Computed values

According to r2SCAN, LiBiS2 in Pnma has an electronic contribution to the dielectric constant of 6.72, a lowest zone-center optical phonon frequency of 15 cm-1, a highest Γ-point phonon frequency including LO–TO splitting of 426 cm-1 and a mean polar phonon frequency of 108 cm-1.
At the r2SCAN+rVV10 level, CsSbS2 in C2/c (gap: HSE06, wavelength: 589, thickness: 500) shows a calculated EP at the smallest direct gap of 0.00 eV.
According to an independent-particle absorption spectrum (r2SCAN+rVV10, shifted to HSE06's gap), Ba2ZnN2 in I4/mmm has a Δn at 589 nm of 0.399, a real refractive index (589 nm) of 2.76 and a calculated absorption onset offset E_onset − Eg of 0.28 eV.
According to G0W0 with spin-orbit coupling, Ba2H3I in No. 164 has a calculated band gap Eg of 4.02 eV.